Relaxed structures from a DFT study of an adlayer of tmeda on Al-terminated NiAl(100)

They can include metastable forms and reference structures, such as a clean host or a free molecule. Learned potentials proposed many of the starting structures, and made any amorphous part.

A slab (Al72C30H80N10Ni54), relaxed in rev-vdW-DF2 with the first 72 atoms held:
246
Lattice="12.2214 0 0 0 12.2214 0 0 0 30" pbc="T T F"
Al 2.037 0 6
Al 6.111 0 6
Al 10.184 0 6
Al 0 2.037 6
Al 4.074 2.037 6
Al 8.148 2.037 6
Al 2.037 4.074 6
Al 6.111 4.074 6
Al 10.184 4.074 6
Al 0 6.111 6
Al 4.074 6.111 6
Al 8.148 6.111 6
Al 2.037 8.148 6
Al 6.111 8.148 6
Al 10.184 8.148 6
Al 0 10.184 6
Al 4.074 10.184 6
Al 8.148 10.184 6
Ni 0 0 7.44
Ni 4.074 0 7.44
Ni 8.148 0 7.44
Ni 2.037 2.037 7.44
Ni 6.111 2.037 7.44
Ni 10.184 2.037 7.44
Ni 0 4.074 7.44
Ni 4.074 4.074 7.44
Ni 8.148 4.074 7.44
Ni 2.037 6.111 7.44
Ni 6.111 6.111 7.44
Ni 10.184 6.111 7.44
Ni 0 8.148 7.44
Ni 4.074 8.148 7.44
Ni 8.148 8.148 7.44
Ni 2.037 10.184 7.44
Ni 6.111 10.184 7.44
Ni 10.184 10.184 7.44
Al 2.037 0 8.881
Al 6.111 0 8.881
Al 10.184 0 8.881
Al 0 2.037 8.881
Al 4.074 2.037 8.881
Al 8.148 2.037 8.881
Al 2.037 4.074 8.881
Al 6.111 4.074 8.881
Al 10.184 4.074 8.881
Al 0 6.111 8.881
Al 4.074 6.111 8.881
Al 8.148 6.111 8.881
Al 2.037 8.148 8.881
Al 6.111 8.148 8.881
Al 10.184 8.148 8.881
Al 0 10.184 8.881
Al 4.074 10.184 8.881
Al 8.148 10.184 8.881
Ni 0 0 10.321
Ni 4.074 0 10.321
Ni 8.148 0 10.321
Ni 2.037 2.037 10.321
Ni 6.111 2.037 10.321
Ni 10.184 2.037 10.321
Ni 0 4.074 10.321
Ni 4.074 4.074 10.321
Ni 8.148 4.074 10.321
Ni 2.037 6.111 10.321
Ni 6.111 6.111 10.321
Ni 10.184 6.111 10.321
Ni 0 8.148 10.321
Ni 4.074 8.148 10.321
Ni 8.148 8.148 10.321
Ni 2.037 10.184 10.321
Ni 6.111 10.184 10.321
Ni 10.184 10.184 10.321
Al 2.064 0.006 11.769
Al 6.114 0.001 11.805
Al 8.128 2.005 11.79
Al 0.003 2.068 11.769
Al 4.065 2.062 11.766
Al 2.008 4.106 11.797
Al 6.11 4.062 11.766
Al 10.166 4.06 11.774
Al 4.039 6.112 11.78
Al 8.159 6.101 11.781
Al 12.218 6.106 11.815
Al 10.21 8.117 11.801
Al 2.061 8.168 11.765
Al 6.117 8.176 11.773
Al 8.158 10.147 11.762
Al 4.098 10.211 11.794
Al 12.218 10.162 11.758
Al 10.165 12.216 11.758
Ni 0.006 0.013 13.03
Ni 6.078 6.135 13.041
Ni 4.03 0.117 13.28
Ni 2.077 2.095 13.297
Ni 6.019 2.117 13.303
Ni 10.171 2.068 13.309
Ni 8.171 3.993 13.323
Ni 12.109 4.015 13.324
Ni 4.02 4.062 13.311
Ni 10.111 6.002 13.308
Ni 2.082 6.23 13.311
Ni 8.198 8.15 13.326
Ni 0.134 8.194 13.284
Ni 4.068 8.183 13.29
Ni 6.211 10.124 13.314
Ni 10.125 10.136 13.313
Ni 2.065 10.163 13.316
Ni 8.205 12.066 13.267
Al 12.191 10.278 14.537
Al 1.949 0.011 14.602
Al 6.126 0.01 14.557
Al 10.28 0.011 14.56
Al 0.033 1.928 14.616
Al 8.083 1.89 14.552
Al 1.951 4.178 14.585
Al 6.099 4.204 14.574
Al 8.03 6.093 14.614
Al 12.205 6.111 14.586
Al 6.104 8.043 14.642
Al 10.302 8.065 14.587
Al 4.147 10.277 14.561
Al 4.145 6.113 14.687
Al 4.055 2.068 14.761
Al 10.137 4.033 14.778
Al 2.097 8.201 14.776
Al 8.168 10.124 14.787
H 2.123 2.744 16.941
H 4.628 12.198 16.931
H 6.205 1.888 17.019
N 4.099 2.018 17.013
H 7.894 3.927 16.983
H 2.02 6.245 17.047
H 6.15 9.844 16.99
N 8.227 10.112 17.047
H 1.619 10.407 17.039
H 11.167 2.23 17.112
N 9.994 3.967 17.082
H 9.21 5.92 17.109
N 2.067 8.342 17.079
H 9.6 8.511 17.096
H 3.845 9.466 17.12
H 10.211 10.835 17.117
H 2.904 0.279 17.225
H 8.675 2.315 17.161
H 5.554 3.546 17.166
H 7.884 8.032 17.219
H 0.199 9.341 17.16
H 6.683 11.504 17.249
H 8.956 12.1 17.176
H 10.979 5.824 17.276
H 0.458 7.028 17.264
H 4.078 7.711 17.317
H 12.048 3.739 17.394
H 3.342 3.93 17.445
C 3.921 0.62 17.476
C 5.42 2.5 17.491
C 8.703 3.369 17.48
C 8.626 8.777 17.544
C 1.233 9.491 17.511
C 9.226 11.095 17.534
C 3.019 2.884 17.578
C 10.033 5.356 17.58
C 1.509 7.059 17.595
C 3.434 8.56 17.596
C 6.867 10.462 17.561
C 11.13 3.187 17.661
H 11.911 0.608 18.1
H 5.855 6.726 18.506
H 4.1 0.545 18.561
H 5.471 2.43 18.588
H 8.562 3.412 18.577
H 7.552 6.221 18.57
H 8.72 8.783 18.645
H 1.249 9.584 18.61
H 9.249 11.087 18.634
H 9.923 5.39 18.68
H 3.417 8.706 18.692
H 7.259 0.629 18.869
H 11.469 7.918 18.885
H 2.125 1.575 19.028
C 2.571 2.579 19.007
C 6.567 10.248 19.044
C 6.615 6.243 19.142
C 1.646 6.74 19.082
C 11.64 0.562 19.167
C 11.054 2.921 19.174
H 1.738 3.286 19.229
H 1.243 5.701 19.206
H 5.469 10.442 19.16
H 6.297 5.193 19.306
H 2.713 6.678 19.35
H 6.722 9.191 19.318
H 11.246 11.777 19.371
N 10.626 1.558 19.505
H 4.205 4.562 19.472
H 12.039 3.145 19.643
H 10.344 3.613 19.653
H 0.343 0.692 19.775
C 7.012 0.258 19.873
C 11.78 7.655 19.906
N 1.007 7.656 20.025
N 7.327 11.065 19.992
H 5.934 0.468 20.069
N 3.588 2.639 20.055
H 11.343 6.658 20.154
C 3.929 4.013 20.384
N 6.803 7.006 20.366
H 4.844 7.726 20.452
H 7.613 0.828 20.595
H 8.86 6.768 20.552
H 11.349 8.399 20.594
H 7.982 4.473 20.686
C 10.305 1.462 20.92
H 3.074 4.55 20.858
H 2.962 0.864 20.994
H 4.782 4.046 21.076
C 5.569 7.217 21.109
H 9.948 0.447 21.15
C 3.16 1.918 21.243
H 9.514 2.182 21.178
C 7.95 6.581 21.155
C 1.403 7.346 21.39
H 7.407 9.55 21.437
C 7.107 10.604 21.352
H 5.108 6.288 21.494
H 2.498 7.396 21.486
H 11.187 1.674 21.572
H 6.84 2.75 21.622
C 8.023 5.108 21.588
H 2.235 2.348 21.696
H 1.075 6.327 21.707
H 6.037 10.688 21.664
H 3.956 1.952 22.002
H 9.031 4.936 22.047
H 8.025 7.242 22.035
H 5.763 7.882 21.966
H 0.959 8.077 22.081
H 7.71 11.204 22.051
N 6.957 4.663 22.481
C 6.962 3.215 22.612
H 7.905 2.828 23.065
H 6.125 2.893 23.249
H 6.932 6.387 23.699
C 7.024 5.297 23.788
H 7.979 5.071 24.318
H 6.193 4.938 24.413

A slab (Al72C30H80N10Ni54), relaxed in rev-vdW-DF2 with the first 72 atoms held:
246
Lattice="12.2214 0 0 0 12.2214 0 0 0 30" pbc="T T F"
Al 2.037 0 6
Al 6.111 0 6
Al 10.184 0 6
Al 0 2.037 6
Al 4.074 2.037 6
Al 8.148 2.037 6
Al 2.037 4.074 6
Al 6.111 4.074 6
Al 10.184 4.074 6
Al 0 6.111 6
Al 4.074 6.111 6
Al 8.148 6.111 6
Al 2.037 8.148 6
Al 6.111 8.148 6
Al 10.184 8.148 6
Al 0 10.184 6
Al 4.074 10.184 6
Al 8.148 10.184 6
Ni 0 0 7.44
Ni 4.074 0 7.44
Ni 8.148 0 7.44
Ni 2.037 2.037 7.44
Ni 6.111 2.037 7.44
Ni 10.184 2.037 7.44
Ni 0 4.074 7.44
Ni 4.074 4.074 7.44
Ni 8.148 4.074 7.44
Ni 2.037 6.111 7.44
Ni 6.111 6.111 7.44
Ni 10.184 6.111 7.44
Ni 0 8.148 7.44
Ni 4.074 8.148 7.44
Ni 8.148 8.148 7.44
Ni 2.037 10.184 7.44
Ni 6.111 10.184 7.44
Ni 10.184 10.184 7.44
Al 2.037 0 8.881
Al 6.111 0 8.881
Al 10.184 0 8.881
Al 0 2.037 8.881
Al 4.074 2.037 8.881
Al 8.148 2.037 8.881
Al 2.037 4.074 8.881
Al 6.111 4.074 8.881
Al 10.184 4.074 8.881
Al 0 6.111 8.881
Al 4.074 6.111 8.881
Al 8.148 6.111 8.881
Al 2.037 8.148 8.881
Al 6.111 8.148 8.881
Al 10.184 8.148 8.881
Al 0 10.184 8.881
Al 4.074 10.184 8.881
Al 8.148 10.184 8.881
Ni 0 0 10.321
Ni 4.074 0 10.321
Ni 8.148 0 10.321
Ni 2.037 2.037 10.321
Ni 6.111 2.037 10.321
Ni 10.184 2.037 10.321
Ni 0 4.074 10.321
Ni 4.074 4.074 10.321
Ni 8.148 4.074 10.321
Ni 2.037 6.111 10.321
Ni 6.111 6.111 10.321
Ni 10.184 6.111 10.321
Ni 0 8.148 10.321
Ni 4.074 8.148 10.321
Ni 8.148 8.148 10.321
Ni 2.037 10.184 10.321
Ni 6.111 10.184 10.321
Ni 10.184 10.184 10.321
Al 2.031 0 11.796
Al 6.107 0.003 11.763
Al 10.191 0.007 11.777
Al 4.074 2.03 11.795
Al 12.208 2.028 11.789
Al 8.138 2.073 11.776
Al 2.039 4.074 11.758
Al 6.118 4.075 11.791
Al 10.18 4.069 11.796
Al 4.084 6.114 11.801
Al 8.147 6.074 11.769
Al 12.219 6.118 11.791
Al 2.038 8.15 11.791
Al 6.11 8.146 11.765
Al 10.196 8.145 11.765
Al 0.031 10.185 11.773
Al 4.043 10.182 11.765
Al 8.147 10.188 11.77
Ni 8.133 0.035 13.23
Ni 6.154 2.053 13.227
Ni 10.087 2.069 13.236
Ni 6.198 6.092 13.239
Ni 10.123 6.085 13.194
Ni 8.151 8.118 13.213
Ni 4.066 8.217 13.208
Ni 6.071 10.194 13.247
Ni 10.22 10.176 13.233
Ni 4.054 12.155 13.193
Ni 2.021 2.108 13.293
Ni 0.085 4.076 13.292
Ni 4.008 4.056 13.285
Ni 2.035 6.041 13.294
Ni 0.035 8.218 13.254
Ni 0.038 12.146 13.255
Ni 8.158 4.078 13.547
Ni 2.03 10.196 13.483
Al 10.192 8.12 14.55
Al 8.152 10.182 14.549
Al 6.085 0.017 14.564
Al 10.184 0.011 14.555
Al 2.066 0.088 14.644
Al 4.108 1.953 14.629
Al 12.139 1.978 14.563
Al 6.019 4.069 14.585
Al 10.289 4.087 14.63
Al 4.14 6.17 14.611
Al 12.151 6.167 14.592
Al 2.074 8.069 14.597
Al 6.104 8.142 14.551
Al 4.116 10.195 14.748
Al 12.152 10.178 14.746
Al 8.132 1.952 14.764
Al 2.063 4.086 14.763
Al 8.169 6.206 14.754
H 6.497 9.868 16.876
H 9.829 10.541 16.896
H 1.487 2.133 17.008
H 6.382 2.912 17.041
H 7.352 4.489 16.999
H 4.796 8.082 17.023
N 11.899 10.169 17.048
H 11.531 0.011 17.073
H 9.03 3.607 17.138
N 2.102 4.132 17.067
H 4.138 4.661 17.061
H 9.92 5.238 17.056
H 2.279 6.232 17.09
H 8.22 8.502 17.108
H 1.513 9.191 17.068
H 1.014 11.825 17.113
H 7.987 11.848 17.064
N 8.127 1.715 17.212
H 0.183 3.305 17.234
H 0.61 5.625 17.21
N 8.153 6.406 17.187
H 10.275 8.858 17.184
N 4.434 10.141 17.197
H 3.827 2.921 17.281
H 0.131 8.146 17.291
H 5.996 11.514 17.289
H 6.17 5.736 17.37
H 3.128 8.478 17.374
H 9.552 0.245 17.546
H 6.09 1.252 17.502
H 10.135 2.279 17.457
H 10.174 6.917 17.469
C 10.511 9.893 17.463
C 5.828 10.456 17.521
H 2.538 10.914 17.509
C 0.033 11.524 17.509
H 3.808 12.119 17.462
C 1.204 3.048 17.564
C 3.482 3.931 17.56
C 7.185 5.38 17.606
C 1.646 5.457 17.551
H 6.673 7.815 17.56
C 4.158 8.759 17.615
C 0.56 9.11 17.613
C 8.476 0.366 17.722
C 6.775 2.095 17.661
C 9.135 2.674 17.693
C 9.507 6.065 17.653
C 7.75 7.723 17.736
C 3.55 11.124 17.868
H 10.397 10.024 18.552
H 6.037 10.275 18.589
H 0.018 11.598 18.609
H 6.777 2.397 18.726
H 3.534 4.075 18.657
H 7.28 5.143 18.68
H 1.699 5.496 18.651
H 9.496 5.8 18.726
H 4.351 8.607 18.692
H 9.036 2.844 18.778
H 11.321 4.275 18.877
C 1.26 2.692 19.049
H 11.771 6.859 19.026
H 4.313 1.369 19.056
C 0.852 9.144 19.113
C 8.11 0.035 19.172
H 0.678 1.741 19.161
C 8.104 8.027 19.197
H 7.029 0.165 19.331
H 2.292 2.441 19.322
H 5.675 6.835 19.345
H 9.198 8.054 19.319
H 1.766 8.524 19.281
H 8.297 11.162 19.3
H 10.735 0.624 19.377
H 7.755 9.071 19.39
H 1.124 10.165 19.408
C 3.516 11.122 19.403
H 2.548 11.589 19.712
H 3.476 10.085 19.768
C 11.573 3.915 19.883
N 0.786 3.698 19.998
C 11.928 7.253 20.038
N 12.007 8.703 20.015
C 4.428 1.012 20.088
H 10.986 2.992 20.073
N 4.613 11.792 20.108
N 8.816 0.783 20.22
N 7.576 7.119 20.221
C 10.208 0.379 20.307
C 6.125 7.134 20.299
H 0.637 6.789 20.442
H 5.298 1.522 20.528
H 10.314 11.504 20.489
H 11.253 4.674 20.61
H 5.73 8.143 20.568
H 3.524 1.312 20.667
H 11.083 6.931 20.663
H 10.703 0.915 21.13
H 5.791 6.423 21.07
C 1.149 3.336 21.358
H 2.243 3.26 21.448
C 0.019 9.208 21.361
H 0.052 10.308 21.352
C 8.167 0.602 21.508
H 7.141 0.992 21.468
H 9.236 7.404 21.482
C 8.139 7.455 21.52
H 4.88 10.236 21.501
C 4.673 11.316 21.485
H 0.71 2.36 21.678
H 0.977 8.834 21.795
H 8.121 11.752 21.819
H 7.857 8.483 21.851
H 11.421 8.892 22.024
H 3.72 11.499 22.035
H 5.48 11.829 22.027
H 0.797 4.111 22.055
H 8.717 1.159 22.281
H 7.782 6.742 22.278

A slab (Al72C30H80N10Ni54), relaxed in rev-vdW-DF2 with the first 72 atoms held:
246
Lattice="12.2214 0 0 0 12.2214 0 0 0 30" pbc="T T F"
Al 2.037 0 6
Al 6.111 0 6
Al 10.184 0 6
Al 0 2.037 6
Al 4.074 2.037 6
Al 8.148 2.037 6
Al 2.037 4.074 6
Al 6.111 4.074 6
Al 10.184 4.074 6
Al 0 6.111 6
Al 4.074 6.111 6
Al 8.148 6.111 6
Al 2.037 8.148 6
Al 6.111 8.148 6
Al 10.184 8.148 6
Al 0 10.184 6
Al 4.074 10.184 6
Al 8.148 10.184 6
Ni 0 0 7.44
Ni 4.074 0 7.44
Ni 8.148 0 7.44
Ni 2.037 2.037 7.44
Ni 6.111 2.037 7.44
Ni 10.184 2.037 7.44
Ni 0 4.074 7.44
Ni 4.074 4.074 7.44
Ni 8.148 4.074 7.44
Ni 2.037 6.111 7.44
Ni 6.111 6.111 7.44
Ni 10.184 6.111 7.44
Ni 0 8.148 7.44
Ni 4.074 8.148 7.44
Ni 8.148 8.148 7.44
Ni 2.037 10.184 7.44
Ni 6.111 10.184 7.44
Ni 10.184 10.184 7.44
Al 2.037 0 8.881
Al 6.111 0 8.881
Al 10.184 0 8.881
Al 0 2.037 8.881
Al 4.074 2.037 8.881
Al 8.148 2.037 8.881
Al 2.037 4.074 8.881
Al 6.111 4.074 8.881
Al 10.184 4.074 8.881
Al 0 6.111 8.881
Al 4.074 6.111 8.881
Al 8.148 6.111 8.881
Al 2.037 8.148 8.881
Al 6.111 8.148 8.881
Al 10.184 8.148 8.881
Al 0 10.184 8.881
Al 4.074 10.184 8.881
Al 8.148 10.184 8.881
Ni 0 0 10.321
Ni 4.074 0 10.321
Ni 8.148 0 10.321
Ni 2.037 2.037 10.321
Ni 6.111 2.037 10.321
Ni 10.184 2.037 10.321
Ni 0 4.074 10.321
Ni 4.074 4.074 10.321
Ni 8.148 4.074 10.321
Ni 2.037 6.111 10.321
Ni 6.111 6.111 10.321
Ni 10.184 6.111 10.321
Ni 0 8.148 10.321
Ni 4.074 8.148 10.321
Ni 8.148 8.148 10.321
Ni 2.037 10.184 10.321
Ni 6.111 10.184 10.321
Ni 10.184 10.184 10.321
Al 8.153 6.124 11.733
Al 2.029 0.024 11.803
Al 0.034 2.042 11.792
Al 8.152 1.999 11.772
Al 4.044 2.056 11.79
Al 6.099 4.044 11.752
Al 10.211 4.042 11.751
Al 2.04 4.082 11.824
Al 0.026 6.105 11.79
Al 4.051 6.119 11.79
Al 2.029 8.169 11.778
Al 6.088 8.155 11.754
Al 10.201 8.152 11.766
Al 4.079 10.208 11.811
Al 8.146 10.161 11.764
Al 12.212 10.198 11.808
Al 6.103 12.218 11.787
Al 10.184 12.211 11.798
Ni 8.159 4.066 13.139
Ni 6.166 6.086 13.078
Ni 10.146 6.091 13.079
Ni 4.034 0.105 13.231
Ni 0.013 0.077 13.253
Ni 10.226 2.042 13.299
Ni 6.09 2.058 13.303
Ni 0.006 3.987 13.296
Ni 4.103 4.029 13.279
Ni 8.138 8.13 13.322
Ni 0.049 8.171 13.345
Ni 3.984 8.207 13.332
Ni 6.177 10.115 13.268
Ni 10.118 10.104 13.261
Ni 2.031 10.176 13.293
Ni 8.13 12.123 13.273
Ni 2.035 6.262 13.354
Ni 2.041 2.092 13.551
Al 8.159 2.008 14.536
Al 6.055 8.04 14.521
Al 10.138 4.145 14.568
Al 2.05 4.219 14.627
Al 6.191 4.166 14.599
Al 4.165 6.085 14.564
Al 12.13 6.057 14.57
Al 10.204 8.028 14.588
Al 12.152 10.256 14.629
Al 2.036 12.185 14.64
Al 6.078 12.183 14.566
Al 10.17 12.168 14.599
Al 8.162 6.065 14.679
Al 8.153 10.129 14.749
Al 4.132 10.281 14.653
Al 12.145 2.029 14.813
Al 4.165 2.086 14.786
Al 2.026 8.234 14.803
H 0.753 6.549 16.921
H 7.25 8.087 16.924
H 6.412 1.317 17.017
H 9.743 1.587 17.048
H 3.027 3.713 17.017
N 8.111 9.997 17.043
H 0.854 0.38 17.07
N 11.806 2.062 17.112
N 4.515 2.233 17.126
H 10.109 3.331 17.095
H 0.153 4.087 17.147
H 4.155 8.062 17.059
N 2.052 8.198 17.076
H 6.098 9.428 17.102
H 10.209 10.218 17.112
H 8.498 12.071 17.107
H 4.243 0.152 17.175
H 6.453 3.08 17.186
H 3.315 6.502 17.228
H 2.878 10.142 17.171
H 6.781 11.609 17.21
H 4.636 4.31 17.295
H 9.626 8.539 17.298
H 1.105 10.081 17.273
H 11.401 0.03 17.421
H 2.762 1.092 17.442
H 12.199 8.061 17.374
C 5.938 2.167 17.523
C 10.404 2.345 17.494
H 1.457 2.929 17.515
C 3.304 7.558 17.539
C 7.059 9.03 17.473
C 3.938 3.518 17.611
C 0.865 7.439 17.572
C 2.031 9.586 17.608
C 9.429 9.589 17.572
C 7.794 11.351 17.552
C 12.211 0.736 17.667
C 3.833 1.046 17.675
C 0.401 3.154 17.678
H 6.021 2.073 18.62
H 10.324 2.37 18.588
H 8.601 5.634 18.581
H 3.394 7.634 18.637
H 2.1 9.569 18.707
H 9.457 9.702 18.671
H 5.09 10.504 18.687
H 7.83 11.372 18.653
H 3.986 0.954 18.767
H 0.195 3.282 18.757
H 5.675 5.322 18.834
H 8.005 3.37 18.948
C 0.901 6.9 19.001
H 6.252 7.807 19.012
C 6.984 8.65 18.951
C 0.408 0.65 19.135
C 3.587 3.632 19.093
H 1.728 6.178 19.093
H 12.186 6.301 19.126
H 9.999 0.072 19.171
H 2.853 4.47 19.188
H 1.272 1.311 19.31
H 7.948 8.228 19.272
H 11.921 9.276 19.273
H 0.791 11.83 19.279
H 3.047 2.731 19.427
H 9.885 6.391 19.549
C 9.023 5.706 19.599
C 5.265 10.178 19.722
C 5.277 5.175 19.85
N 6.634 9.714 19.892
C 8.416 3.398 19.968
N 4.712 3.841 20.002
N 9.471 4.391 20.025
H 4.518 5.971 20.044
H 4.517 9.385 19.962
C 10.501 0.058 20.146
N 1.058 7.88 20.075
N 11.63 0.978 20.152
H 8.824 2.402 20.202
C 12.117 8.739 20.212
H 8.259 6.152 20.269
H 5.079 11.037 20.385
H 10.804 11.232 20.366
H 11.193 8.176 20.483
H 6.104 5.314 20.56
H 7.57 3.593 20.662
H 9.769 0.365 20.909
H 0.082 9.486 20.999
H 10.885 3.437 21.218
C 10.259 4.35 21.247
H 10.957 5.203 21.227
H 2.309 6.647 21.226
C 1.384 7.232 21.335
C 6.868 9.281 21.259
C 4.308 3.612 21.38
H 7.926 9.006 21.386
C 0.033 1.016 21.466
H 0.83 1.777 21.48
H 3.94 2.581 21.497
H 6.246 8.398 21.544
H 3.499 4.308 21.712
H 0.582 6.544 21.691
H 0.485 0.037 21.753
H 5.17 3.753 22.048
H 6.635 10.101 21.955
H 1.546 7.994 22.113
H 11.508 1.283 22.229
H 9.929 6.936 22.157
H 8.886 3.392 22.607
C 9.499 4.308 22.581
N 8.604 5.436 22.824
C 9.332 6.675 23.041
H 8.621 7.494 23.224
H 10.251 4.205 23.405
H 7.131 4.249 23.734
C 7.708 5.164 23.936
H 10.021 6.612 23.917
H 7.001 5.998 24.06
H 8.249 5.024 24.901

A slab (Al72C30H80N10Ni54), relaxed in rev-vdW-DF2 with the first 72 atoms held:
246
Lattice="12.2214 0 0 0 12.2214 0 0 0 30" pbc="T T F"
Al 2.037 0 6
Al 6.111 0 6
Al 10.184 0 6
Al 0 2.037 6
Al 4.074 2.037 6
Al 8.148 2.037 6
Al 2.037 4.074 6
Al 6.111 4.074 6
Al 10.184 4.074 6
Al 0 6.111 6
Al 4.074 6.111 6
Al 8.148 6.111 6
Al 2.037 8.148 6
Al 6.111 8.148 6
Al 10.184 8.148 6
Al 0 10.184 6
Al 4.074 10.184 6
Al 8.148 10.184 6
Ni 0 0 7.44
Ni 4.074 0 7.44
Ni 8.148 0 7.44
Ni 2.037 2.037 7.44
Ni 6.111 2.037 7.44
Ni 10.184 2.037 7.44
Ni 0 4.074 7.44
Ni 4.074 4.074 7.44
Ni 8.148 4.074 7.44
Ni 2.037 6.111 7.44
Ni 6.111 6.111 7.44
Ni 10.184 6.111 7.44
Ni 0 8.148 7.44
Ni 4.074 8.148 7.44
Ni 8.148 8.148 7.44
Ni 2.037 10.184 7.44
Ni 6.111 10.184 7.44
Ni 10.184 10.184 7.44
Al 2.037 0 8.881
Al 6.111 0 8.881
Al 10.184 0 8.881
Al 0 2.037 8.881
Al 4.074 2.037 8.881
Al 8.148 2.037 8.881
Al 2.037 4.074 8.881
Al 6.111 4.074 8.881
Al 10.184 4.074 8.881
Al 0 6.111 8.881
Al 4.074 6.111 8.881
Al 8.148 6.111 8.881
Al 2.037 8.148 8.881
Al 6.111 8.148 8.881
Al 10.184 8.148 8.881
Al 0 10.184 8.881
Al 4.074 10.184 8.881
Al 8.148 10.184 8.881
Ni 0 0 10.321
Ni 4.074 0 10.321
Ni 8.148 0 10.321
Ni 2.037 2.037 10.321
Ni 6.111 2.037 10.321
Ni 10.184 2.037 10.321
Ni 0 4.074 10.321
Ni 4.074 4.074 10.321
Ni 8.148 4.074 10.321
Ni 2.037 6.111 10.321
Ni 6.111 6.111 10.321
Ni 10.184 6.111 10.321
Ni 0 8.148 10.321
Ni 4.074 8.148 10.321
Ni 8.148 8.148 10.321
Ni 2.037 10.184 10.321
Ni 6.111 10.184 10.321
Ni 10.184 10.184 10.321
Al 0.013 2.041 11.738
Al 10.152 12.196 11.749
Al 6.1 0.001 11.787
Al 4.046 2.039 11.769
Al 8.107 2.042 11.769
Al 2.037 4.087 11.771
Al 6.101 4.085 11.799
Al 10.158 4.089 11.756
Al 0.004 6.128 11.799
Al 4.099 6.102 11.793
Al 8.174 6.147 11.787
Al 2.047 8.143 11.777
Al 6.131 8.145 11.804
Al 10.189 8.15 11.825
Al 4.095 10.195 11.792
Al 8.18 10.156 11.788
Al 12.219 10.155 11.803
Al 2.046 12.205 11.758
Ni 12.196 0.031 13.052
Ni 10.168 2.029 13.132
Ni 12.203 4.031 13.1
Ni 6.241 6.155 13.248
Ni 6.238 10.148 13.217
Ni 3.973 0.094 13.313
Ni 2.013 2.043 13.344
Ni 6 2.054 13.28
Ni 3.978 4.009 13.278
Ni 8.159 4.135 13.301
Ni 10.16 6.094 13.276
Ni 2.086 6.153 13.314
Ni 0.096 8.136 13.333
Ni 4.035 8.142 13.296
Ni 2.083 10.109 13.325
Ni 10.129 10.178 13.337
Ni 8.178 12.194 13.304
Ni 8.18 8.175 13.535
Al 8.122 2.056 14.517
Al 4.192 10.237 14.548
Al 1.878 12.177 14.542
Al 6.072 12.208 14.527
Al 10.287 0.058 14.577
Al 10.253 4.006 14.599
Al 1.906 4.112 14.619
Al 6.064 4.101 14.587
Al 12.206 6.019 14.64
Al 4.181 6.053 14.573
Al 10.298 8.119 14.642
Al 12.206 10.261 14.632
Al 12.163 2.031 14.673
Al 6.056 8.152 14.67
Al 4.017 2.064 14.761
Al 8.212 6.067 14.798
Al 2.063 8.124 14.775
Al 8.148 10.281 14.815
H 7.679 0.473 16.895
H 3.711 6.788 16.912
H 3.431 12.133 16.894
H 5.626 0.656 17.032
N 3.969 1.935 17.009
H 6.035 2.379 17.043
H 2.623 3.556 17.042
H 7.088 4.005 16.991
H 10.244 10.207 17.048
H 2.191 10.268 17.003
H 9.404 0.157 17.147
H 8.825 3.636 17.133
N 2.12 8.171 17.052
H 6.613 9.241 17.106
H 3.795 9.475 17.111
N 8.187 10.639 17.078
H 2.052 1.028 17.168
N 8.295 5.689 17.242
H 0.185 9.017 17.169
H 10.355 5.388 17.329
H 6.264 6.226 17.282
H 0.233 7.236 17.268
C 3.1 0.814 17.433
H 4.293 3.963 17.444
H 9.876 7.072 17.449
H 6.131 10.885 17.422
C 8.39 12.066 17.446
C 5.347 1.632 17.459
C 8.015 4.274 17.52
H 2.194 6.128 17.532
H 9.192 8.823 17.464
C 2.752 9.445 17.471
C 3.504 3.213 17.624
C 2.867 6.998 17.604
C 0.738 8.161 17.592
C 9.346 9.898 17.608
H 7.403 7.549 17.652
C 6.905 10.144 17.675
C 9.621 6.062 17.808
C 7.197 6.488 17.81
H 11.73 2.082 18.264
H 3.186 0.638 18.52
H 8.264 12.197 18.531
H 5.399 1.601 18.555
H 7.871 4.088 18.602
H 2.727 9.552 18.568
H 10.687 3.448 18.673
H 0.773 8.23 18.688
H 9.495 10.114 18.678
H 7.075 6.302 18.895
H 4.279 7.936 18.925
C 3.51 7.149 18.983
H 11.229 12.188 19.031
C 11.197 2.571 19.095
C 3.051 3.157 19.082
H 2.18 2.488 19.164
H 4.071 6.203 19.17
C 6.895 9.794 19.166
H 5.149 11.704 19.175
H 5.576 3.925 19.291
H 2.667 4.171 19.322
C 9.748 5.974 19.335
H 10.907 8.331 19.289
H 5.993 9.155 19.334
H 0.509 10.804 19.308
H 7.752 9.148 19.413
H 10.801 5.715 19.585
H 1.169 6.041 19.633
N 10.217 1.657 19.656
H 9.148 5.13 19.703
H 11.944 2.941 19.837
C 10.741 0.332 19.95
N 4.04 2.709 20.068
N 9.334 7.177 20.076
N 2.636 7.484 20.112
N 6.883 10.937 20.086
C 5.558 11.531 20.177
H 9.89 11.88 20.153
C 5.131 3.651 20.258
C 10.456 8.086 20.259
C 0.937 10.711 20.315
H 8.861 3.092 20.354
H 1.856 11.348 20.355
C 1.744 6.402 20.499
H 1.247 9.665 20.455
H 5.602 0.28 20.695
C 9.434 2.23 20.731
H 10.136 9.026 20.731
H 4.842 10.875 20.727
H 4.809 4.588 20.766
H 5.919 3.186 20.873
H 2.289 5.54 20.94
H 11.249 7.641 20.903
H 0.335 0.946 21.017
H 4.031 8.792 20.988
C 11.706 0.233 21.142
H 8.713 1.482 21.099
H 2.651 1.596 21.184
H 7.859 6.2 21.22
C 3.413 2.374 21.336
H 1.03 6.767 21.253
C 3.424 7.916 21.257
H 8.403 10.214 21.347
N 12.19 11.089 21.334
C 8.752 6.829 21.365
C 7.368 10.579 21.407
H 10.038 2.589 21.597
H 4.11 7.12 21.63
H 2.922 3.248 21.825
H 8.445 7.743 21.894
H 6.746 9.79 21.896
H 4.171 1.983 22.033
H 9.463 6.276 22.023
H 11.174 0.532 22.06
H 2.755 8.199 22.084
H 7.354 11.467 22.059
C 0.534 10.902 22.659
H 0.828 9.849 22.791
H 1.439 11.532 22.834
H 12.009 11.152 23.427
